r²SCAN predicts that PdAlPaO6 (P312) has an aluminum electric field gradient (V_zz) of 0.28 ×10²¹ V/m², an EFG asymmetry (Al) of 0.00, a magnitude of the Al quadrupole coupling constant of 1.00 MHz, an Al NQR frequency ν_NQR (highest line) of 0.301 MHz, a protactinium electric field gradient (V_zz) of -35.9 ×10²¹ V/m² and an EFG asymmetry (Pa) of 0.00.

r²SCAN predicts that Mg3Pd3In (R-3m) has a magnesium electric field gradient (V_zz) of 2.23 ×10²¹ V/m², an EFG asymmetry (Mg) of 0.07, a magnitude of the Mg quadrupole coupling constant of 10.7 MHz, a Mg NQR frequency ν_NQR (highest line) of 3.21 MHz, a palladium electric field gradient (V_zz) of 7.86 ×10²¹ V/m² and an EFG asymmetry (Pd) of 0.16.

r²SCAN gives BaC6 (P63/mmc) a barium electric field gradient (V_zz) of -20.9 ×10²¹ V/m², an EFG asymmetry (Ba) of 0.00, a magnitude of the Ba quadrupole coupling constant of 119 MHz, a Ba NQR frequency ν_NQR (highest line) of 59.7 MHz, a carbon electric field gradient (V_zz) of 0.92 ×10²¹ V/m² and an EFG asymmetry (C) of 0.01.

r2SCAN+rVV10 gives Cs6AuBr3F2 (C2/m) a fluorine electric field gradient (V_zz) of -0.71 ×10²¹ V/m² and an EFG asymmetry (F) of 0.49.

r2SCAN+rVV10 gives C11H18INO6 (P21) a nitrogen electric field gradient (V_zz) of -7.62 ×10²¹ V/m², an EFG asymmetry (N) of 0.32, a magnitude of the N quadrupole coupling constant of 3.77 MHz, a N NQR frequency ν_NQR (highest line) of 3.13 MHz, an iodine electric field gradient (V_zz) of 105 ×10²¹ V/m² and an EFG asymmetry (I) of 0.06.

r²SCAN predicts that Zr3Ru2RhGa3 (P-62m) has a zirconium electric field gradient (V_zz) of 3.39 ×10²¹ V/m², an EFG asymmetry (Zr) of 0.04, a magnitude of the Zr quadrupole coupling constant of 14.4 MHz, a Zr NQR frequency ν_NQR (highest line) of 4.33 MHz, a ruthenium electric field gradient (V_zz) of 9.69 ×10²¹ V/m² and an EFG asymmetry (Ru) of 0.00.

r²SCAN gives Y6Ir5Al7 (P63/mcm) an yttrium electric field gradient (V_zz) of 4.00 ×10²¹ V/m² and an EFG asymmetry (Y) of 0.49.

r²SCAN predicts that LiCrN2 (Pna21) has a lithium electric field gradient (V_zz) of -0.05 ×10²¹ V/m², an EFG asymmetry (Li) of 0.55, a magnitude of the Li quadrupole coupling constant of 0.051 MHz, a Li NQR frequency ν_NQR (highest line) of 0.027 MHz, a chromium electric field gradient (V_zz) of 1.50 ×10²¹ V/m² and an EFG asymmetry (Cr) of 0.45.

r2SCAN+U gives In2VF6 (P21/c) an indium electric field gradient (V_zz) of -11.1 ×10²¹ V/m², an EFG asymmetry (In) of 0.44, a magnitude of the In quadrupole coupling constant of 207 MHz, an In NQR frequency ν_NQR (highest line) of 34.0 MHz, a vanadium electric field gradient (V_zz) of -7.93 ×10²¹ V/m² and an EFG asymmetry (V) of 0.10.

r2SCAN+rVV10 gives BaSr2AlO (P4/mmm) a barium electric field gradient (V_zz) of -9.32 ×10²¹ V/m², an EFG asymmetry (Ba) of 0.32, a magnitude of the Ba quadrupole coupling constant of 53.2 MHz, a Ba NQR frequency ν_NQR (highest line) of 27.1 MHz, a strontium electric field gradient (V_zz) of -10.0 ×10²¹ V/m² and an EFG asymmetry (Sr) of 0.06.

r²SCAN predicts that CaBe2Ge2-type LaIr2Si2 has a lanthanum electric field gradient (V_zz) of 5.59 ×10²¹ V/m², an EFG asymmetry (La) of 0.00, a magnitude of the La quadrupole coupling constant of 27.9 MHz and a La NQR frequency ν_NQR (highest line) of 5.97 MHz.

r2SCAN+rVV10 predicts that SnBi3 (Pmmn) has a tin electric field gradient (V_zz) of 4.75 ×10²¹ V/m² and an EFG asymmetry (Sn) of 0.13.